Calculated properties

[ωB97M-V//ωB97X-D3(BJ)] gas-phase dissociation BMe(NMe2)2⁺ → B(NMe2)2⁺ + CH3 (remark: not checked against measurements): D(0 K) = 1.65 eV
[rev-vdW-DF2//r²SCAN+rVV10] initially clean β-Si3N4(10-10) with 6.0 N/nm² replaced by F (3 F per N), reaction N(surface) + 3/2 F2(g) → 3 F(surface) + 1/2 N2(g), 1.32 nm² cell (remark: not checked against measurements; a rebuilt layer, which a real surface needn't reach): mean reaction energy between zero coverage and this coverage = -12.01 eV
[DFT-r2SCAN] CSL Σ3 asymmetric tilt grain boundary (552)/(112), common axis [1-10], in fcc copper (remark: not checked against measurements): separation energy = 3.28 J/m^2
[ωB97M(2) with measured sublimation enthalpies] the reaction Mo(CH2CHCHCH2)3(g) + 12 NH3(g) → Mo(s) + 12 HCN(g) + 21 H2(g) (remark: the same calculation in ωB97M-V missed its lab check): reaction enthalpy at 298 K = 19.28 eV
[TASK] near-interface oxygen vacancy in a-SiO2/a-InGaZnO4, 1.2 Å into the amorphous InGaZnO4 from interface 2, at a site bonded to 3 In (remark: one site in one model; a metastable level in HSE06; the glass itself may hold the carrier; an unsure charge correction; the same calculation in HSE06 missed its lab check): ε(0/-1) − E_VBM, a-InGaZnO4 = 2.33 eV
[transition-state theory on r²SCAN+rVV10] Cu2O(100) with 5.6 bridging OH per nm² (a model of copper's native oxide), reaction Mo(C6H6)2 → C12H11Mo* + H* (by C-H scission), 1.43 nm² cell, gas at 10 Pa (remark: this method missed its lab check on sticking probabilities; a by-product's leaving isn't counted; a lower path may exist; a structure isn't fully relaxed; the product can fall back, so it assumes a further step that takes 1 s): log₁₀ of the net reaction rate per surface site (s⁻¹) at 150 °C, side reactions ignored = -6.8, log₁₀ of the net reaction rate per surface site (s⁻¹) at 250 °C, side reactions ignored = -5.4, log₁₀ of the net reaction rate per surface site (s⁻¹) at 350 °C, side reactions ignored = -4.6, log₁₀ of the net reaction rate per surface site (s⁻¹) at 450 °C, side reactions ignored = -5.2
[DFT-r2SCAN] 4H-SiC [P63mc], hydrogen-magnesium pair (H_i–Mg_Si), 4H polytype, charge -1, Cs symmetry, atom: the defect's H, with 1 C and 1 Mg as neighbours: largest eigenvalue of the on-site force-constant matrix (all other atoms held fixed) = 34.1 eV/Å², middle eigenvalue of the on-site force-constant matrix with all other atoms held fixed = 5.15 eV/Å², on-site force constant along the softest direction (all other atoms fixed) = 1.73 eV/Å², harmonic zero-point energy difference (H minus D) = 86 meV
[r²SCAN+rVV10] aluminum (110) surface, bare before adsorption, with 8.9 × 10¹⁴ I atoms/cm² adsorbed, 0.90 nm² cell (remark: a rebuilt layer, which a real surface needn't reach; this method missed its lab check on level shifts): work function (WF) = 5.36 eV, work function change relative to the unmodified surface = 1.18 eV
[a mean-field microkinetic model on rev-vdW-DF2 (worse than guessing on published processes)] thermal ALD of Ru on Ru(0001) from Ru(acac)3, then HCHO, doses: 10 Pa for 2 s then 100 Pa for 10 s, with 5 s purges, acac: acetylacetonate (remark: this model missed its lab check; the model has no sink for the precursor's carbon, so any that stays limits growth; no growth of Ru, with solid C favoured; that may be false, as this functional puts deposition too far uphill; not yet steady): net Ru atom uptake per ALD cycle at 100 °C = 0.00 atoms/nm²
[optB88-vdW//PBE0-D3(BJ)] gas-phase reaction Co(Me-amd)2 → Co(Me-amd) + Me-amd, Me-amd: N,N'-dimethylacetamidinate (remark: not checked against measurements; a ground state's spin is unsure): ΔH_rxn at 298 K = 348.2 kJ/mol
[DFT-HSE06] Si, iron interstitial, charge +1, spin 3/2, about C3v symmetry, nucleus: Si with 4 Si at 2.35 to 2.36 Å, 4.56 Å from the atom with the most spin, mean of 3 alike: spin density integrated over the atom's Voronoi cell = 0.005 electrons, integrated s spin density inside the atomic PAW sphere = 0.001 electrons, Np↑ − Np↓ in the atom's PAW sphere = 0.003 electrons
[r²SCAN+rVV10] AbA BcB-stacked MoSe2 bilayer at 0° twist, under a vertical pressure of 1 GPa, sites lettered from the bottom, anions in capitals (remark: not checked against measurements): Ev(Γ) vs. top-surface vacuum level = -5.317 eV, proportion of the valence-band-edge state localised in layer 1 from the bottom = 47 %, proportion of the valence-band-edge state localised in layer 2 from the bottom = 53 %, conduction band minimum at K relative to the top vacuum level = -4.071 eV, CBM weight on layer 1 from the bottom = 100 %, CBM weight on layer 2 from the bottom = 0.00 %
[DFT-r2SCAN] h-BN [P63/mmc], C on B's site next to C on N's site, at the measured lattice, charge +1, C2v symmetry, atom: the defect's C nearest to C, with 1 C and 2 B as neighbours: ωE (stiffest axis, all other atoms clamped) = 1121 cm⁻¹, Einstein wavenumber along the intermediate principal axis (all other atoms fixed) = 1096 cm⁻¹, single-atom vibrational frequency in the softest direction with all other atoms frozen = 477 cm⁻¹
[RPBE//rev-vdW-DF2] surface dissociation step CH2N* + * → HCN* + H* on Al/Co-terminated CoAl(110) (remark: may include the slab's own magnetism): Ea from the adsorbed reactant = 0.84 eV
[LAK] Pb2Y [Cmcm], r2SCAN structure, axes c < a < b: Sharvin conductance per unit area through the (001) plane = 0.586 ×10¹⁵ S/m², Sharvin conductance per unit area through the (100) plane = 0.463 ×10¹⁵ S/m², Sharvin conductance per unit area through the (010) plane = 0.389 ×10¹⁵ S/m², Sharvin conductance per unit area through the (110) plane = 0.459 ×10¹⁵ S/m², Sharvin conductance per unit area through the (101) plane = 0.510 ×10¹⁵ S/m², Sharvin conductance per unit area through the (011) plane = 0.579 ×10¹⁵ S/m²
[LAK on r²SCAN geometries] amorphous phase of In-Ga-Zn-O with 1:1:2 cation stoichiometry, O atom (of a hydroxyl; neighbours Zn at 2.03 Å (which has 5 O), Zn at 2.07 Å (4 O), In at 2.48 Å (6 O); H at 0.970 Å; 0.97 Å from the defect) at interstitial H (charge -1; as a hydroxyl; nearest metals Zn at 2.4 Å, Zn at 2.5 Å, Zn at 2.6 Å, In at 2.8 Å and Zn at 3.1 Å) (remark: such values missed their lab check; a learned potential made the glass; it may ionize in a larger cell; metals trap two of the electrons, and in HSE06 such forms are almost never as stable as charge +1): nuclear quadrupole coupling constant C_Q of ¹⁷O = -6.70 MHz, asymmetry parameter of the nuclear quadrupole interaction = 0.32
[HSE06//r²SCAN+rVV10] originally bare (0001) face of alpha-Al2O3 with 7.3 oxygen atoms removed per square nanometer and 2 F put in place of each, 1.37 nm² cell (remark: a rebuilt layer, which a real surface needn't reach): valence band edge of the top half of the slab, referenced to the vacuum level = -10.00 eV, E_LUMO − E_vac for the upper half of the slab = -2.36 eV
[DFT-r2SCAN] amorphous InGaZnO4 of low density (4.75 g/cm³), O atom (bonded to 1 In, 1 Ga and 1 Zn at 1.83 to 2.13 Å), defect-free, quenched sample 5 (remark: such values missed their lab check; a learned potential made the glass; the sign means little, as η is near 1): nuclear quadrupole coupling constant C_Q of ¹⁷O = 3.18 MHz, asymmetry parameter of the nuclear quadrupole interaction = 0.98
[r²SCAN+rVV10] GaN in the flat-layer P6_3/mmc-type hexagonal structure (planarity imposed), with Ca on 12.5% and Hf on 12.5% of cation sites, stress-free, one quasi-random Ga36Ca6Hf6N48 cell (remark: not checked against measurements): energy relative to the wurtzite phase = 278.4 meV per formula unit
[ωB97X-D3(BJ)] gaseous AlCl2(dmp)⁻, doublet, anion of: dichloro(3-dimethylaminopropyl)aluminium (remark: the ion is at best metastable): shortest center-to-ligand Al-Cl distance = 2.248 Å, longest center-to-ligand Al–Cl distance = 2.262 Å, aluminum–carbon distance (centre to ligand) = 2.011 Å, aluminum–nitrogen distance = 2.608 Å, smallest ∠(C–Al–Cl) = 101 degrees, largest carbon–aluminum–chlorine bond angle = 106 degrees
[CCSD(T)//ωB97X-D3(BJ)] dissociative electron ionisation of an isolated OsO2Cl2 molecule into OsO2Cl⁺, atomic chlorine and 2 outgoing electrons (remark: not checked against measurements; some of this molecule's thresholds have a large triples correction): reaction threshold energy from thermochemistry at 0 K = 12.24 eV
[DFT-PBEsol] P42/nmc ZrO2 containing 3.12% uncompensated V_O per O site, stress-free, Zr32O62 cell (remark: the same calculation in r2SCAN+rVV10 missed its lab check): mean static dielectric constant at fixed strain = 51.6, smallest principal value of εr^S (static) = 20.1, middle eigenvalue of the static dielectric tensor at fixed strain = 65.5, largest principal static dielectric constant at fixed strain = 69.3
[DFT-r2SCAN] AlN [P63mc], ordered alloy with Y on 1 of 6 Al sites, wurtzite structure, neutral Al5YN6 cell of symmetry P31m, in shear on (10-10) along [-12-10], other stresses relaxed: E_strain at shear strain γ = 1.4% = 0.7 meV atom⁻¹, E_strain at shear strain γ = 3.5% = 4.2 meV atom⁻¹, E_strain at shear strain γ = 7% = 16.4 meV atom⁻¹, E_strain at shear strain γ = 10.5% = 36.2 meV atom⁻¹, E_strain at shear strain γ = 14% = 62.6 meV atom⁻¹, E_strain at shear strain γ = 17.5% = 94.4 meV atom⁻¹
[PBE0-D3(BJ)//ωB97X-D3(BJ)] gaseous NiCl2(NH3), name: amminedichloronickel (remark: not checked against measurements; a ground state's spin is unsure): adiabatic ionisation potential (AIP) = 9.70 eV